Computed values

clean (111) surface of iridium, surface Ir atom (bonded to 9 Ir, and to Ta of the adsorbate; 0.1 Å above the adsorbate-free surface's top heavy atom) beside intact adsorbed TaF5, at a coverage of 0.98/nm² | r²SCAN+rVV10 | shortest Ir–Ir bond: 2.69 angstrom | longest Ir–Ir bond length: 2.75 angstrom | Ir(surface)-Ta(adsorbate) bond distance: 2.72 angstrom
reaction Hf(CpH)Cl* → HfCl* + CpH* on Hf/N-terminated HfN(100) | rev-vdW-DF2 (remark: DFT didn't follow the whole path) | stretched Hf-C bond length in the TS geometry (bond breaking): 3.53 angstrom | absolute value of the transition-state imaginary frequency, frozen slab: 125 cm^-1 | q_Bader(ads) at the TS: -1.11 e | ΔE_ZPE‡ for the forward reaction: -0.07 eV